Calculated properties

According to HSE06, Fe1 Ga1 Ir1 Ni1 (space group F-43m) has a calculated VBM–CBM gap of 0.0 eV.
At the HSE06 level, BaZn2O3 (space group Immm) shows a calculated VBM–CBM gap of 3.2 eV.
At the r²SCAN level, As1 B2 Ca3 Pd9 (space group P-3m1) shows a calculated VBM–CBM gap of 0.0 eV.
According to HSE06, HgAs2 (space group P-3m1) has a calculated VBM–CBM gap of 0.4 eV.